Simulation summary

Crystal, System, Method, Remark, ²H QCC (C_Q) [MHz], EFG tensor asymmetry
amorphous In-Ga mixed oxide with a molar In-to-Ga ratio of 1:2, "H atom (neighbours In at 1.81 Å (which has 5 O), Ga at 1.89 Å (4 O); nearest O at 2.46 and 2.49 Å) at interstitial H (charge -1; as H on metal; nearest metals In at 1.8 Å, Ga at 1.9 Å, Ga at 2.6 Å, In at 2.7 Å and Ga at 3.2 Å)", HSE06 on r2SCAN geometries, "such values missed their lab check, which had only other elements; a learned potential made the glass; usually not the lowest form at this charge", 0.053, 0.51
amorphous In-Zn oxide (In:Zn = 2:1), "H atom (neighbours In at 1.78 Å (which has 4 O), In at 2.00 Å (5 O); nearest O at 2.55 and 2.58 Å) at an O vacancy holding one H (charge -1; as H on metal; the missing O was bonded to 3 In; nearest metals In at 1.9 Å, In at 2.0 Å, In at 2.7 Å, Zn at 3.0 Å and Zn at 3.1 Å)", HSE06 on r2SCAN geometries, "such values missed their lab check, which had only other elements; a learned potential made the glass; it may ionize in a larger cell; metals trap two of the electrons, and in HSE06 such forms are almost never as stable as charge +1", 0.062, 0.28
amorphous Ga2O3, "H atom (neighbours Ga at 1.65 Å (which has 4 O), Ga at 1.80 Å (5 O); nearest O at 2.23 and 2.36 Å) at interstitial H (charge -1; as H on metal; nearest metals Ga at 1.7 Å, Ga at 1.8 Å, Ga at 2.6 Å, Ga at 2.9 Å and Ga at 3.2 Å)", r²SCAN, "such values missed their lab check, which had only other elements; a learned potential made the glass; usually not the lowest form at this charge", 0.082, 0.04
amorphous Ga-Zn oxide (Ga:Zn = 5:1), "H atom (of a hydroxyl; nearest O at 0.989 and 1.75 Å; its O has Ga at 1.88 Å (which has 5 O), Ga at 2.07 Å (5 O)) at interstitial H (charge -1; as a hydroxyl; nearest metals Ga at 2.3 Å, Ga at 2.6 Å, Ga at 2.7 Å, Zn at 3.0 Å and Ga at 3.2 Å)", LAK on r2SCAN geometries, "such values missed their lab check, which had only other elements; a learned potential made the glass; metals trap two of the electrons; includes a lasting rearrangement of the glass", 0.225, 0.03
amorphous 1:1:2 indium-gallium-zinc oxide, "H atom (neighbours Zn at 1.61 Å (which has 3 O), Ga at 1.72 Å (4 O); nearest O at 2.29 and 2.53 Å) at an O vacancy holding one H (charge -1; as H on metal; the missing O was bonded to 1 In, 1 Ga and 2 Zn; nearest metals In at 1.6 Å, Ga at 1.6 Å, Zn at 2.5 Å, Ga at 2.9 Å and Zn at 2.9 Å)", LAK on r2SCAN geometries, "such values missed their lab check, which had only other elements; a learned potential made the glass; metals trap two of the electrons, and in HSE06 such forms are almost never as stable as charge +1", 0.068, 0.63
amorphous Ga-Zn mixed oxide with a molar Ga-to-Zn ratio of 1:5, "H atom (neighbours Zn at 1.62 Å (which has 3 O), Zn at 1.68 Å (3 O); nearest O at 2.57 and 2.81 Å) at an O vacancy holding one H (charge +1; as H on metal; the missing O was bonded to 1 Ga and 2 Zn; nearest metals Zn at 1.7 Å, Zn at 1.8 Å, Ga at 2.9 Å, Zn at 3.0 Å and Zn at 3.5 Å)", LAK on r2SCAN geometries, "such values missed their lab check, which had only other elements; a learned potential made the glass", 0.094, 0.10
amorphous In-Ga-Zn oxide (In:Ga:Zn = 3:2:1), "H atom (neighbours In at 1.80 Å (which has 5 O); nearest O at 2.49 and 2.54 Å) at interstitial H (charge -1; as H on metal; nearest metals In at 1.8 Å, Ga at 2.4 Å, Ga at 2.9 Å, In at 2.9 Å and Zn at 3.0 Å)", r²SCAN, "such values missed their lab check, which had only other elements; a learned potential made the glass; usually not the lowest form at this charge", 0.044, 0.27
amorphous 2:1:2 indium-gallium-zinc oxide, "H atom (neighbours In at 1.92 Å (which has 5 O), In at 1.92 Å (4 O); nearest O at 2.52 and 2.71 Å) at an O vacancy holding one H (charge -1; as H on metal; the missing O was bonded to 3 In and 1 Ga; nearest metals Ga at 1.8 Å, In at 2.2 Å, In at 2.4 Å, In at 2.5 Å and Ga at 3.4 Å)", LAK on r2SCAN geometries, "such values missed their lab check, which had only other elements; a learned potential made the glass; it may ionize in a larger cell; metals trap two of the electrons, and in HSE06 such forms are almost never as stable as charge +1; the sign means little, as η is near 1", -0.035, 0.92